Pd2Si3 [P63/mmc] by r2SCAN => shortest Pd–Si bond length 2.43 Å
Zr4Ti2Ga3N3 [No. 15] by r2SCAN => shortest Ti–N bond length 2.11 Å, shortest Zr–N bond length 2.25 Å, nearest-neighbour Ga–Ga distance 2.74 Å
Pd6Si2B [P-62m] by r2SCAN => shortest Pd–B bond length 2.26 Å, shortest Pd–Si bond length 2.54 Å
PdPt [No. 141] by r2SCAN => shortest Pd–Pt bond length 2.77 Å
V2OF5 [No. 1] by r2SCAN+U => shortest V–O bond length 1.64 Å, shortest V–F bond length 1.89 Å
TaNi3Pd2 [No. 65] by r2SCAN => shortest Ni–Pd bond length 2.59 Å, shortest Ta–Ni bond length 2.59 Å
Zn2(TeO3)F2 [No. 62] by r2SCAN => shortest Te–O bond length 1.87 Å, shortest Zn–O bond length 2.01 Å, shortest Zn–F bond length 2.10 Å
CrNpOS2 [C2/m] by r2SCAN => shortest Cr–O bond length 1.97 Å, shortest Np–O bond length 2.32 Å, shortest Cr–S bond length 2.43 Å